crystal, space group, case, theory, remark, result
amorphous indium-gallium oxide (1:5 In:Ga), -, "O atom (bonded to 2 In and 1 Ga; 2.75 Å from the defect) at an O vacancy (charge 0; the missing O was bonded to 3 Ga; nearest metals Ga at 1.5 Å, Ga at 2.0 Å, Ga at 2.1 Å, In at 3.5 Å and Ga at 3.7 Å)", r2SCAN, such values missed their lab check; a learned potential made the glass, electric quadrupole coupling constant C_Q of the O-17 nucleus 5.45 MHz; EFG asymmetry parameter η 0.81
"an SnS-type monolayer of SnSiSSe (Si and Se above, Sn and S below)", -, relaxed from a polar start, r2SCAN, not checked against measurements; another form is lower than the polar one, valence band edge Ev relative to the vacuum above the top surface -5.533 eV; CBM vs. vacuum (top surface) -4.280 eV
amorphous In-Ga-Zn oxide (In:Ga:Zn = 4:1:1), -, "O atom (of a hydroxyl; neighbours In at 2.11 Å (which has 6 O), In at 2.29 Å (6 O), In at 2.38 Å (6 O); H at 0.980 Å; 0.98 Å from the defect) at interstitial H (charge +1; as a hydroxyl; nearest metals In at 2.4 Å, In at 2.6 Å, In at 2.7 Å, Ga at 2.8 Å and Ga at 2.8 Å), 1 eV broadening, energy scale calibrated to ZnO's measured peak", LAK with a full core hole on r²SCAN geometries, such values missed their lab check; a learned potential made the glass; includes a lasting rearrangement of the glass, oxygen K-edge XAS onset (0.25 Mb cross-section threshold) 533.39 eV; centre of gravity of the oxygen K-edge X-ray absorption spectrum over 528–548 eV 539.45 eV; energy of the 1st of 2 peaks in the oxygen K-edge X-ray absorption spectrum 535.2 eV; hν at the 2nd of 2 O K-edge absorption maxima 539.5 eV
OH-covered SiO2 (101) surface (α-cristobalite model) with 4.9 (Si-O)3Si-OH groups per nm², -, "etch step (*O)2(*S)SiF + HF(g) + NH3(g) → (*O)(*S)SiF2 + *OH + NH3(g) (HF breaking the Si-O back bond, with NH3 as the proton's relay; S in place of one of the site's O neighbours), lateral cell area of 1.63 nm²", rev-vdW-DF2//r²SCAN+rVV10, not checked against measurements; the product is barely a minimum, "reaction energy with products still adsorbed, relative to the separated reactants -0.38 eV"
wurtzite GaN, P63mc, "Fe on Ga's site next to interstitial Be, charge +2, spin 5/2, about Cs symmetry, nucleus: Ga with 4 N at 1.94 to 1.96 Å, 3.19 Å from the atom with the most spin, mean of 2 alike", r²SCAN on HSE06 geometries, -, ⁶⁹Ga quadrupolar coupling constant CQ 5.58 MHz; site spin magnetisation (Voronoi-cell integration) 0.011 electrons
monoclinic HfO2(001) on amorphous SiO2, -, O atom (bonded to 2 Si at 1.61 to 1.63 Å with an angle of 149°; 3.4 Å from the defect's centre; 1.4 Å into the amorphous SiO2 from the interface) at an O vacancy (charge 0; 4.6 Å into the amorphous SiO2 from the interface) in a stack, r²SCAN ΔSCF on HSE06 geometries, atoms' shifts narrowly missed their lab check; one small model of the interface; includes this model's interface dipole, shift in the oxygen 1s binding energy from its average in the interior of the monoclinic HfO2 in the structure without the defect 1.44 eV
α-Ga2O3 (R-3c) doped with W on 3.12% of the Ga sites (1.3×10²¹ cm⁻³), -, "periodic neutral dopants, r2SCAN lattice of the undoped material, dopant site symmetry 3, SOC not included", TASK on r²SCAN geometries, not checked against measurements, impurity scattering potential for electrons (rms matrix element times cell volume) at q = 0.70 Å⁻¹ and 1.31 eV from the conduction band edge 44 eV Å³
"α-Al2O3 (0001) (hydroxylated, bridging OH: 15.3 nm⁻²)", -, "C atom (bonded to 3 H and C) of intact adsorbed AlH3(NEtMe2), 0.73 nm⁻² coverage", r²SCAN on r²SCAN+rVV10 geometries, -, initial-state Bader charge of C (no core hole) -0.02 e; q_Bader(C) with the core hole (hole charge included) -1.12 e; adsorbate's uptake of Bader electrons in response to core ionisation (overstates the charge transfer) 0.06